Calculated properties

With HISS, we obtain for Zr on Hf's site next to a vacancy of O in monoclinic HfO2 (P21/c) (on the O site with 3 Hf neighbours at a mean 2.08 Å, net spin 0 μB at charge +2 and 1 μB at charge +1) (remark: the host also self-traps holes; such values missed their lab check) a vertical optical emission energy, defect to valence band, charge +1 before capture of 2.89 eV and an E_opt (vertical), hole photoionization to the valence band from charge +2 of 5.47 eV.